GaN, beryllium-iron pair (Be_Ga–Fe_Ga), charge 0, spin 3, about C1 symmetry, nucleus: Ga with 4 N at 1.94 to 1.96 Å, 3.22 Å from the atom with the most spin by r²SCAN on HSE06 geometries (remark: a state with opposed spins is lower; not HSE06's ground state) => nuclear quadrupole coupling constant (NQCC) of gallium-69 2.15 MHz, spin density integrated over the atom's Voronoi cell 0.011 electrons
bixbyite In2O3, gallium-oxygen pair (Ga_In–O_i), charge +1, spin 1/2, on the In site with 6 O at a mean 2.19 Å, about C1 symmetry, nucleus: Ga with 6 O at 1.90 to 2.21 Å, part of the defect, 2.01 Å from the atom with the most spin by HSE06 => nuclear quadrupole coupling constant (NQCC) of gallium-69 26.1 MHz, quadrupolar asymmetry parameter η_Q 0.69, spin density integrated over the atom's Voronoi cell -0.005 electrons, atomic s spin population ρ_s (PAW sphere) -0.002 electrons, p-orbital spin population in the atom's PAW sphere -0.004 electrons, d-projected spin magnetization within the atom's PAW sphere -0.001 electrons
HfZrO4 (Pc), gallium-nitrogen pair (Ga_Hf–N_O), polar orthorhombic phase, Hf and Zr in alternate (001) planes, charge +1, spin 1/2, on the O site with 2 Hf and 1 Zr at a mean 2.11 Å, about C1 symmetry, nucleus: Ga with 4 O at 1.86 to 2.15 Å and 1 N at 1.92 Å, part of the defect, 1.92 Å from the atom with the most spin by r²SCAN on HSE06 geometries => nuclear quadrupole coupling constant (NQCC) of gallium-69 -42.6 MHz, spin density integrated over the atom's Voronoi cell -0.007 electrons
monoclinic Ga2O3, cadmium incorporated on the gallium sublattice (Cd_Ga), charge +1, spin 1, on the Ga site with 6 O at a mean 2.00 Å, about Cs symmetry, nucleus: Ga with 4 O at 1.82 to 1.88 Å, 1.88 Å from the atom with the most spin, mean of 2 alike by PBEsol on HSE06 geometries => nuclear quadrupole coupling constant (NQCC) of gallium-69 14.6 MHz, spin density integrated over the atom's Voronoi cell -0.001 electrons
monoclinic ZrO2 (P21/c), Ga on Zr's site next to Ga on Zr's site, charge -1, spin 1/2, about C1 symmetry, nucleus: Ga with 6 O at 1.93 to 2.07 Å, part of the defect, 1.98 Å from the atom with the most spin by DD-PBE0 on HSE06 geometries (remark: this charge is never the stable one) => nuclear quadrupole coupling constant (NQCC) of gallium-69 15.5 MHz, spin density integrated over the atom's Voronoi cell -0.008 electrons
InGaZnO4 (P2/m), osmium incorporated on the gallium sublattice (Os_Ga), Ga and Zn ordered in rows, charge 0, spin 3/2, about Cs symmetry, nucleus: Ga with 5 O at 1.84 to 2.24 Å, 3.44 Å from the atom with the most spin, mean of 2 alike by DD-PBE0 on HSE06 geometries => nuclear quadrupole coupling constant (NQCC) of gallium-69 16.7 MHz, spin density integrated over the atom's Voronoi cell 0.014 electrons